Formula	Space group	Case	Method	Remark	Surface energy [J/m²]
Hf₂CN₄	P3̄m1	(101̄1) slab, thickness t = 14.2 Å	GGA-PBEsol	-	1.01
MnCO3	P2/c	(010) surface, 14.3 Å film	PET-OMat-S+D3(BJ) (machine-learned potential)	not the ground state	0.96
Y₇Pd₂Se₂	Imm2	(010) slab, thickness t = 15.2 Å	r²SCAN	-	1.42
SrCa2Au3	P4/mmm	(101) surface, 10.3 Å film	MACE-MPA-0 (machine-learned potential)	-	0.64
TiNi₂Si₃	I4/mmm	(101) slab, thickness t = 7.3 Å	GGA-PBEsol	-	2.04
Zr₂FeSi₂	C2/m	(010) slab, thickness t = 7.7 Å	r²SCAN	doubtful: the cells may be in different spin or electronic states, so their differences needn't come from the stated change	2.30
ScTi₄Ir₅	P4/mmm	(110) slab, thickness t = 8.3 Å	HSEsol	doubtful: it includes the strain energy of another functional's geometry	2.55
MgCdTe₂	R3m	(112̄0) slab, thickness t = 11.4 Å	mBEEF	doubtful: it includes the strain energy of another functional's geometry	0.30